Computed values

At the harmonic transition-state theory on rev-vdW-DF2 level, the reaction SiCl4* → SiCl3* + Cl* on Si-terminated PtSi(011) (axes b < a < c) precovered with 15.8 Si per nm² (1.58 nm² cell) (remark: this method missed its lab check on clean surfaces' barriers; the search may have missed a lower arrangement of the layer; may be too fast, as any rise to the separated fragments isn't counted) shows a decadic logarithm of the forward rate coefficient in s⁻¹ at 200 °C of 6.3, a decadic logarithm of the forward rate coefficient in s⁻¹ at 300 °C of 7.3, a decadic logarithm of the forward rate coefficient in s⁻¹ at 400 °C of 8.1 and a log10 γ at 300 °C, γ = reaction probability per gas-surface collision of -4.9.

According to PBE0-D3(BJ), gaseous Ti(CH3CH(CH3)O)4 has a minimum centre–ligand Ti–O bond length of 1.784 Å, a maximum Ti-O bond length (center to ligand) of 1.80 Å, an IAO atomic charge at the Ti center of 1.48 e and a q_Bader of the central Ti of 2.32 e.

According to r2SCAN+rVV10, one Ar atom in amorphous phase of HfO2 (remark: not checked against measurements; a learned potential made the glass; in some cells a lower path may be missing) has a median permeation barrier over 5 cells (highest point on the lowest-barrier path through the glass, relative to the free gas) of 5.18 eV, an activation energy for permeation with ZPE correction (peak of the most favourable route through the glass, measured from the free gas, median across 5 cells) of 5.22 eV, a median diffusion activation energy E_D (5 cells, maximum along the most favourable pathway through the glass, measured from the most stable site) of 3.60 eV and an activation energy for diffusion with ZPE correction (peak of the most favourable route through the glass, measured from the lowest-energy site, median across 5 cells) of 3.60 eV.

At the RPBE level, the N interstitial in ditantalum silicide (Ta2Si) [I4/mcm] (remark: not checked against measurements) shows a formation energy relative to the most stable N site in the extreme Ta-rich limit, where a native defect has zero formation energy of 0.48 eV, a formation energy relative to the most stable N site in the extreme Si-rich limit, where a native defect has zero formation energy of 0.00 eV and a ΔE_f relative to the most stable N site (midpoint chemical potentials) of 0.00 eV.

According to optB88-vdW//r2SCAN+rVV10, the reaction MoF6 → MoF5* + F* on bare Ru(0001) surface (in-plane cell area 1.01 nm²) (remark: r2SCAN+rVV10 missed its lab check on barriers) has an energy barrier with respect to the adsorbed state of 0.04 eV and an E_TS − E(separated reactants) of -1.56 eV.

According to transition-state theory on optB88-vdW//r2SCAN+rVV10, the reaction N-H* + SiMe2(C2H4CF3)(NMe2) → N-SiMe2(C2H4CF3)* + HNMe2 (SiMe2(C2H4CF3)(NMe2) = (dimethylamino)dimethyl(3,3,3-trifluoropropyl)silane) on non-crystalline Si3N4 with 4.3 surface NH2 and 4.3 surface NH per square nanometer (1.16 nm² supercell, gas pressure 10 Pa) (remark: r2SCAN+rVV10 missed its lab check on sticking probabilities; its edge-sharing tetrahedra may be unusually reactive; one patch of a glass that a learned potential made; the slab has a lower form) has a log10 of the site-normalized net reaction rate in s⁻¹ at 150 °C, with competing channels neglected of -8.5, a log10 of the site-normalized net reaction rate in s⁻¹ at 250 °C, with competing channels neglected of -7.6, a log10 of the site-normalized net reaction rate in s⁻¹ at 350 °C, with competing channels neglected of -7.0 and a log10 of the site-normalized net reaction rate in s⁻¹ at 450 °C, with competing channels neglected of -6.5.

According to binary-encounter-Bethe (BEB) theory on Hartree-Fock orbitals with an ωB97M-V threshold, gaseous SiOI2 (name: diiodooxosilicon) (remark: not checked against measurements) has an electron-impact TICS at 12 eV of 0.518 Å², an electron-impact TICS at 15 eV of 2.60 Å², an electron-impact TICS at 20 eV of 5.96 Å², an electron-impact TICS at 30 eV of 10.0 Å², an electron-impact TICS at 50 eV of 12.8 Å² and an electron-impact TICS at 70 eV of 13.1 Å².

According to HSE06 ΔSCF on r2SCAN geometries, an O atom (neighbours In at 2.14 Å (which has 6 O), In at 2.16 Å (5 O), In at 2.16 Å (6 O), In at 2.32 Å (6 O)) in amorphous indium-zinc oxide (5:1 In:Zn) (quenched sample no. 1, free of defects) (remark: not checked against measurements; a learned potential made the glass) has an O 1s core-level binding energy shift relative to the O average in the defect-free film of 0.29 eV.